First-principles data

NbOCl2Br (C2), neutral niobium vacancy (VNb), 30-atom simulation cell | HSE06+D3(BJ) (remark: doubtful) | computed maximum gap around the Fermi energy 1.721 eV